Simulation summary

underdense amorphous InGaZnO4 of density 5.24 g/cm³, O atom (bonded to 2 Ga and 1 Zn; 3.46 Å from the defect) at an O vacancy (charge 0; the missing O was bonded to 2 In, 1 Ga and 1 Zn; nearest metals Ga at 1.6 Å, Zn at 1.7 Å, In at 2.5 Å, In at 3.2 Å and Ga at 3.8 Å); r2SCAN meta-GGA (remark: such values missed their lab check; a learned potential made the glass); oxygen-17 quadrupolar coupling C_Q 4.82 MHz; electric field gradient asymmetry parameter 0.50
amorphous indium gallium zinc oxide with an atomic ratio of In:Ga:Zn = 2:1:1, O atom (bonded to 1 In, 1 Ga and 1 Zn; to 1 In, 1 Ga and 2 Zn without the defect; 1.82 Å from the defect) at an O vacancy (charge +2; the missing O was bonded to 2 In and 2 Zn; nearest metals Zn at 2.2 Å, Zn at 2.4 Å, In at 2.5 Å, In at 2.7 Å and Ga at 2.9 Å); LAK on r2SCAN geometries (remark: such values missed their lab check; a learned potential made the glass; includes a lasting rearrangement of the glass); oxygen-17 quadrupolar coupling C_Q 4.63 MHz